HSE06 run on H interstitial near the o-Hf₀.₅Zr₀.₅O₂(100)/a-Al₂O₃ interface, 1.4 Å into the orthorhombic Hf0.5Zr0.5O2 from interface 1, bonded to 1 O + 1 Zr at charge +1, bonded to 2 Hf + 1 Zr at charge -2 (remark: one site in one model; a metastable level; the H stays a proton, with its electrons on the stack's own atoms; this method missed its lab check; includes rebonding) finished: vertical 0→+1 CTL above the VBM of o-Hf₀.₅Zr₀.₅O₂ = 3.94 eV, E_relax after vertical transition (0 → +1) = 1.42 eV, configuration coordinate displacement ΔQ for the +1/0 transition = 6.0 amu^½ Å
HSE06 run on O interstitial near the o-Hf₀.₅Zr₀.₅O₂(100)/a-SiO₂ interface, 0.8 Å into the amorphous SiO2 from interface 2, bonded to 1 O + 1 Si at charge +2, bonded to 1 Hf + 2 Si at charge -2 (remark: one site in one model; this method missed its lab check; includes rebonding) finished: vertical +1→0 CTL above the VBM of o-Hf₀.₅Zr₀.₅O₂ = 3.96 eV, E_relax after vertical transition (+1 → 0) = 2.48 eV, configuration coordinate displacement ΔQ for the +1/0 transition = 5.2 amu^½ Å